Simulation summary

GGA-PBE run on monoclinic ordered Ga0.75Al0.25P0.5As0.5(010) in Cm, monoclinic, 8.0 Å thin film finished: ionization energy = 5.25 eV
HSE06@PBE run on boron nitride (BN), 2D form finished: ionization energy = 6.70 eV
RPBE run on orthorhombic ordered Sn0.5Ge0.5O2(100) in Cmmm, orthorhombic, 9.8 Å thin film finished: ionization energy = 7.60 eV
r²SCAN run on Se6TiZr2, 2D form finished: ionization energy = 5.81 eV
LDA run on 3C-silicon carbide(110) in F-43m, cubic, H-terminated 10.8 Å slab finished: ionization energy = 5.05 eV
GGA-PBE run on GeSiO4 in C2221, (110) surface, 15.2 Å film finished: ionization energy = 8.24 eV
PBE+D3(BJ) run on TiSSe in P63mc, sheet, 1 layer finished: ionization energy = 6.17 eV
HSE run on BAs in P63/mmc, sheet, 4 layers finished: ionization energy = 5.25 eV